Calculated properties

We ran r²SCAN on GaNaO4Si (space group P6_3) and found that its net moment is 0.0 μB per atom.
When ZrVP (space group Pnma) is calculated with GGA-PBEsol, the net moment is 0.0 μB per atom.